{"formula": "monoclinic Cu2HgSnSSe3", "sg": "Cm, #8", "xc": "HSE", "calculated largest spacing between adjacent energy levels near the Fermi level [eV]": 0.491, "calculated HOMO-LUMO gap [eV]": 0.491}
{"formula": "tetragonal Nb-In compound Nb3In", "sg": "P4/mmm, #123", "case": "(110) face, 12.0 Å thick film", "xc": "DFT-LDA", "workfunction [eV]": 4.56}
{"formula": "monoclinic MgCdZn2Se4 (magnesium cadmium zinc selenide)", "sg": "Cm, #8", "case": "point defect As_Se (next to 1 Cd, 1 Mg and 2 Zn), 1 of 16 replaced", "xc": "GGA-PBEsol", "remark": "doubtful: it relaxed to a cell whose proportions differ from the given one's by over 8%", "substitution energy E_sub [eV]": 2.28}
{"formula": "cubic Nb-Zn compound Nb3Zn", "sg": "Pm-3n, #223", "case": "point defect C_i^{×}, cell size N_atoms = 32", "xc": "HSE", "density of states within about 0.4 eV of the Fermi energy [states/eV per atom]": 0.794}
{"formula": "monoclinic W-Sn-Pt compound W9Sn2Pt16", "sg": "C2/m, #12", "case": "middle dopant–dopant configuration", "xc": "HSE", "remark": "doubtful: it includes the strain energy of another functional's geometry", "pair binding energy (negative = bound) [eV]": 0.106}
{"formula": "monoclinic CdHgZn2Sn4Sb8", "sg": "C2, #5", "xc": "SOGGA", "density of states within about 0.4 eV of the Fermi energy [states/eV per atom]": 0.194}
{"formula": "monoclinic Mn3Ir2Se8 (manganese iridium selenide)", "sg": "C2/m, #12", "xc": "MACE-MPA-0 (machine-learned potential)", "remark": "not the ground state", "ΔEf [eV per atom]": -0.36}
{"formula": "tetragonal V-Cr-Mn compound V4CrMn", "sg": "P4/mmm, #123", "xc": "DFT-LDA", "density of states within about 0.4 eV of the Fermi energy [states/eV per atom]": 0.898}
{"formula": "Hf3VN4", "sg": "R-3m", "case": "W substituting for Hf (site 1 of 3), 5.56% W", "xc": "r2SCAN+rVV10", "density of states within about 0.4 eV of the Fermi energy [states/eV per atom]": 0.385}
{"formula": "trigonal Ba2H3I", "sg": "P-3m1, #164", "case": "point defect F_i^{×}, cell size N_atoms = 24", "xc": "r²SCAN", "largest atomic shift in the host crystal [angstrom]": 2.344}
{"formula": "tetragonal Sr-In-Ga compound SrIn6Ga2", "sg": "P4/mmm, #123", "case": "point defect H_i^{×}, cell size N_atoms = 36", "xc": "HSE", "density of states within about 0.4 eV of the Fermi energy [states/eV per atom]": 0.364}
{"formula": "tetragonal Rh-Au compound RhAu4", "sg": "I4/m, #87", "case": "(100) face, 9.5 Å thick film", "xc": "GGA-PBEsol", "density of states within about 0.2 eV of the Fermi energy [states/eV per atom]": 1.003}